Sr2MnSbO6 in I4/m, temperature: 300 by HSE06 => share of the heat-carrying phonons' scattering that is by four-phonon collisions at 300 K by the Boltzmann equation in HSE06 12.8 %, free path beyond which half of the heat is carried at 300 K by the Boltzmann equation in HSE06 13.0 nm
In2GeTe in I-42d, tetragonal, temperature: 300 by HSE06 => share of the heat-carrying phonons' scattering that is by four-phonon collisions at 300 K by the Boltzmann equation in HSE06 19.1 %, free path beyond which half of the heat is carried at 300 K by the Boltzmann equation in HSE06 97.0 nm
Pd6Ag2S in Fm-3m, cubic, temperature: 300 by HSE06 => share of the heat-carrying phonons' scattering that is by four-phonon collisions at 300 K by the Boltzmann equation in HSE06 13.6 %, free path beyond which half of the heat is carried at 300 K by the Boltzmann equation in HSE06 5.6 nm
Mg3NiO4 in Pm-3m, cubic, temperature: 300 by HSE06 => share of the heat-carrying phonons' scattering that is by four-phonon collisions at 300 K by the Boltzmann equation in HSE06 5.8 %, free path beyond which half of the heat is carried at 300 K by the Boltzmann equation in HSE06 198.7 nm